First-principles data

hydroxylated (001) surface of monoclinic HfO2 with 7.6 bridging OH groups per nm², band of the O-H stretch of weakly hydrogen-bonded OH bonded to two Hf (2 modes per cell) at the reacting site after the step O-H* + HfCl4 → O-HfCl3* + HCl, 1.1 nm² cell
functional: rev-vdW-DF2
remark: not checked against measurements; the product may have lower forms
IR intensity per cell from the dynamic dipole normal to the surface: 72 km/mol

bond scission of adsorbed CH2CH that gives C2H2* and H* on ruthenium (0001)
functional: rev-vdW-DF2
remark: this method missed its lab check
ETS − EIS, with the adsorbed reactant as initial state: 0.38 eV

amorphous HfO2/amorphous InGaZn4O7 heterostructure, O atom (bonded to 1 Ga at 1.83 Å, 2 Zn at 2.02 to 2.17 Å and 1 In at 2.24 Å; 6.6 Å into the amorphous InGaZn4O7 from the interface) in a stack
functional: HSE06 ΔSCF
remark: atoms' shifts narrowly missed their lab check; one small model of the interface
ΔBE(O 1s) vs. the amorphous InGaZn4O7 interior mean: 0.19 eV

Ba- and Nb-codoped o-ZrO2 (Pca2₁), Ba at 3.12% and Nb at 6.25% of the cation sublattice, stress-free, one quasi-random Zr29Nb2BaO64 cell
functional: DFT (PBEsol)
remark: not checked against measurements
direction-averaged optical permittivity: 5.62